Simulation summary

derived from HSE06, and from the study of doping limits (r2SCAN+rVV10, against HSE06's band edges) gives N2 Ti1 Zn1 (Pm, monoclinic) a separation of the n-type and p-type Fermi-level pinning energies of 0.29 eV.
derived from HSE06, and from the study of doping limits (r2SCAN, against HSE06's band edges) gives tetragonal perovskite SrSnO₃ a separation of the n-type and p-type Fermi-level pinning energies of 3.41 eV.
derived from HSE06, and from the study of doping limits (r2SCAN, against HSE06's band edges) predicts that Zn5I2O12 (Pn-3) has a separation of the n-type and p-type Fermi-level pinning energies of 1.10 eV.
derived from HSE06, and from the study of doping limits (r2SCAN, against HSE06's band edges) gives chalcopyrite LiInSe₂ (I-42d, tetragonal) a separation of the n-type and p-type Fermi-level pinning energies of 2.18 eV.
derived from HSE06, and from the study of doping limits (r2SCAN+rVV10, against HSE06's band edges) gives Al2 Ga1 Sb3 (Cc, monoclinic) a separation of the n-type and p-type Fermi-level pinning energies of 2.07 eV.
derived from HSE06, and from the study of doping limits (r2SCAN+rVV10, against HSE06's band edges) gives Li3 Se4 Ti1 Tl1 (Pnma, orthorhombic) a separation of the n-type and p-type Fermi-level pinning energies of 1.20 eV.
derived from HSE06, and from the study of doping limits (r2SCAN, against HSE06's band edges) gives K1 Si1 Sr1 Te3 (Cmcm, orthorhombic) a separation of the n-type and p-type Fermi-level pinning energies of 0.68 eV.
derived from HSE06, and from the study of doping limits (r2SCAN+rVV10, against HSE06's band edges) gives O3 Sn2 (Pca2₁, orthorhombic) a separation of the n-type and p-type Fermi-level pinning energies of 2.45 eV.
derived from HSE06, and from the study of doping limits (r2SCAN, against HSE06's band edges) predicts that Al1 Mg1 Na1 Te4 Zn1 (Pc, monoclinic) has a separation of the n-type and p-type Fermi-level pinning energies of 1.09 eV.
derived from HSE06, and from the study of doping limits (r2SCAN, against HSE06's band edges) predicts that LiSbS2 (R-3) has a separation of the n-type and p-type Fermi-level pinning energies of 0.12 eV.
derived from HSE06, and from the study of doping limits (r2SCAN+rVV10, against HSE06's band edges) gives Al5 Li1 Mg2 Te10 (I-4, tetragonal) a separation of the n-type and p-type Fermi-level pinning energies of 0.63 eV.
derived from HSE06, and from the study of doping limits (r2SCAN, against HSE06's band edges) gives La1 S6 Sb3 (P2₁/c, monoclinic) a separation of the n-type and p-type Fermi-level pinning energies of 0.76 eV.
derived from HSE06, and from the study of doping limits (r2SCAN+rVV10, against HSE06's band edges) gives F1 H5 K9 Sb3 (P4mm, tetragonal) a separation of the n-type and p-type Fermi-level pinning energies of 1.11 eV.
derived from HSE06, and from the study of doping limits (r2SCAN, against HSE06's band edges) gives Ga1 N1 O1 Zn1 (Pmn2₁, orthorhombic) a separation of the n-type and p-type Fermi-level pinning energies of 1.21 eV.
derived from HSE06, and from the study of doping limits (r2SCAN, against HSE06's band edges) gives Ag1 Na3 S2 Se6 Y4 (P3m1, trigonal) a separation of the n-type and p-type Fermi-level pinning energies of 0.02 eV.
derived from HSE06, and from the study of doping limits (r2SCAN+rVV10, against HSE06's band edges) predicts that MgAl2Te4 (I-42m) has a separation of the n-type and p-type Fermi-level pinning energies of 0.99 eV.